We ran DFT (r2SCAN) on tetragonal As1 O1 Ru1 Sm1 (P4/nmm) and found that its Δa/a (%) per 1% ΔV/V is 0.19 and its percent change in lattice parameter c per 1% change in volume is 0.62.
We ran DFT (r2SCAN) on trigonal O8 Rb1 S2 Sc1 (P-3m1) and found that its Δa/a (%) per 1% ΔV/V is 0.09 and its percent change in lattice parameter c per 1% change in volume is 0.81.
When orthorhombic Fe4 O11 Sr4 (Cmmm) is calculated with r²SCAN+U, the Δa/a (%) per 1% ΔV/V is 0.42, the relative change in lattice constant b (%) for a volume expansion of 1% is 0.28 and the percent change in lattice parameter c per 1% change in volume is 0.31.
We ran DFT (r2SCAN) on monoclinic Cu2 O4 Y1 (C2/c) and found that its Δa/a (%) per 1% ΔV/V is 0.41, its relative change in lattice constant b (%) for a volume expansion of 1% is 0.18 and its percent change in lattice parameter c per 1% change in volume is 0.37.